{"compound": "t-ZrO2", "system": "Li atom occupying a Zr lattice site", "method": "DD-RSH-CAM", "distance from the Li atom to its nearest neighbour, O (charge +2) [Å]": 1.84, "displacement of the Li atom from the lattice site (charge +2) [Å]": 0.78, "distance from the Li atom to its nearest neighbour, O (charge -1) [Å]": 2.00, "displacement of the Li atom from the lattice site (charge -1) [Å]": 0.35, "distance from the Li atom to its nearest neighbour, O (charge -3) [Å]": 2.13, "displacement of the Li atom from the lattice site (charge -3) [Å]": 0.02}